{"formula": "elemental bismuth", "case": "nanosheet", "xc": "PBEsol", "VBM depth below vacuum [eV]": 4.15}
{"formula": "InGaS2", "case": "sheet, on the lattice of InGaSe2", "xc": "PBEsol", "remark": "doubtful", "VBM depth below vacuum [eV]": 6.21}